DFT results

FeN (F-43m, No. 216) by r2SCAN -> magnetization M 0.00 μB per atom
Zr2NiAl3 (R-3m) by r2SCAN+rVV10 -> magnetization M 0.00 μB per atom
β-ZrNCl by optB86b-vdW -> magnetization M 0.00 μB per atom
Cu7Au5 (C2/m) by r2SCAN -> magnetization M 0.00 μB per atom
MnP-type PtGe by PBEsol -> magnetization M 0.00 μB per atom
ordered ZnTe0.5Se0.5 (P-4m2, No. 115) by r2SCAN+rVV10 -> magnetization M 0.00 μB per atom
Pb7MgTi8O24 (Pm-3m) by HSE06 -> magnetization M 0.00 μB per atom
Ni5O8 (R-3m, No. 166) by r2SCAN+U -> magnetization M 0.00 μB per atom
CdZn4TeSe4 (I-4m2, No. 119) by r2SCAN+rVV10 -> magnetization M 0.00 μB per atom
MnAs2O6 (P-31m, No. 162) by r2SCAN+rVV10 -> magnetization M 0.00 μB per atom
Cs4ZrTe4 (C2/c, No. 15) by r2SCAN -> magnetization M 0.00 μB per atom
NaScP2S6 (P-31c, No. 163) by r2SCAN -> magnetization M 0.00 μB per atom
Mn15Ni16Bi (Fm-3m, No. 225) by r2SCAN -> magnetization M 2.26 μB per atom
CaFeO(AsO4) (P212121) by HSE06 -> magnetization M 0.00 μB per atom
LaPt3Zn2 (P6/mmm, No. 191) by r2SCAN -> magnetization M 0.00 μB per atom
Ca2Pt9Ge3 (C2/c, No. 15) by r2SCAN -> magnetization M 0.00 μB per atom